{"compound": "subsurface interstitial H under the Ni-terminated δ-Ni2Si(100) surface", "system": "axes b < a < c, weakest-bound atom of a 9.6 H atoms/nm² adlayer (5 per cell), rest left on the surface, most stable site 2.15–4.3 Å below the surface", "method": "BEEF-vdW on rescaled rev-vdW-DF2 geometries", "remark": "the same calculation in rev-vdW-DF2 missed its lab check on pure metals; reference state: metastable, as a structure with two adatoms bonded lies lower", "relative energy vs. surface H [eV]": 1.09}